Computed values

| Compound | Symmetry | Method | Result |
|---|---|---|---|
| Y2RuAl4Ge2 | I4/mmm | r²SCAN | shortest Ru–Al bond length 2.48 Å; shortest Al–Ge bond length 2.84 Å; shortest Y–Ge bond length 2.98 Å |
| Y5Sc4Rh4 | No. 87 | r²SCAN | bare Drude plasma energy 1.88 eV; minimum unscreened plasma energy over polarizations 1.65 eV; lowest plasmon energy 12.41 eV; plasmonic FOM (−Re ε/Im ε) at 633 nm 0.01; total solar absorptance of an opaque surface 45 %; daylight transmittance of a 10 nm film 29 % |